Calculated properties

La0.5Gd1.5CuO4 in I4/mmm, tetragonal, chemically disordered alloy / DFT (r2SCAN) / average magnitude of the local Gd spin moment (atomic spheres): 6.84 μB / average magnitude of the local Cu spin moment (atomic spheres): 0.48 μB
WMo2Se6 in P-6m2, hexagonal, (0001)-oriented surface, top layer Se, then Mo, Se and Se / r2SCAN+rVV10 / calculated surface gap: 1.07 eV